First-principles data

Within HSE06 hybrid DFT, MgCdGe2BiAs3 (space group #1) (remark: doubtful: it includes the strain energy of another functional's geometry) is found to have a MgCdGe2As4–MgCdGe2Bi4 mixing energy (I-4 endmembers as reference) of 21.78 meV/atom.
AlB3N3As (space group #8) (lattice fixed to that of AlB3N3P) was studied in r2SCAN meta-GGA, where its DOS within ~0.2 eV of EF equals 0.096 states/eV per atom.
Ba2SrRuSe6 (space group #87) was studied in DFT-LDA, where its magnetization M equals 0.08 μB/atom.
Mg2Bi2O7 (space group #12) was studied in HSE06 hybrid DFT, where its θD from elastic constants equals 296.6 K.